{"formula": "GeSi3C", "sg": "Cm", "case": "neutral germanium vacancy (next to 3 C and 1 Si), 40-atom host supercell", "xc": "DFT-PBEsol", "D(E) averaged from about 0.4 eV below to about 0.4 eV above E_F [states/eV per atom]": 0.204}
{"formula": "ordered BeMg0.5Zn0.5Ge2N4", "sg": "Pm", "xc": "SCAN", "remark": "doubtful: it includes the strain energy of another functional's geometry", "ΔE_mix vs. Ama2 BeZnGe2N4 and Ama2 BeMgGe2N4 [meV/atom]": 0.155}
{"formula": "Ta2NbC3(001) surface", "sg": "Cmcm", "case": "film thickness 6.7 Å", "xc": "MACE-MPA-0 (machine-learned potential)", "surface energy per unit area [J m⁻²]": 1.86}
{"formula": "Pd8Au2Te(100) surface", "sg": "C2/m", "case": "film thickness 13.7 Å", "xc": "DFT-r2SCAN", "work function φ [eV]": 5.06}
{"formula": "CaFe2Si2", "sg": "I4/mmm", "case": "neutral Si vacancy, 25-atom cell, from the pure elements", "xc": "DFT-PBEsol", "defect formation enthalpy ΔH_f [eV]": 3.19}
{"formula": "Y2Sc2Ag3Hg5", "sg": "P1", "xc": "DFT-PBEsol", "cell volume per atom [Å3/atom]": 21.0}
{"formula": "Zr2TaGe6", "sg": "C222", "xc": "DFT-PBEsol", "elastic-constant Debye temperature T_D [K]": 443.0}
{"formula": "MgRh2Si", "sg": "Cmcm", "case": "(001) surface, 14.0 Å film", "xc": "r2SCAN+rVV10", "D(E) averaged from about 0.2 eV below to about 0.2 eV above E_F [states/eV per atom]": 0.457}